Simulation summary

* triclinic Mg2V2O7, uniaxially strained by +1.6% along [100]: PBEsol frequency of the lowest Γ-point optical mode (negative values denote imaginary frequencies) 63.75 1/cm, average high-frequency dielectric constant 4.060, n∞ (orientational average) 2.015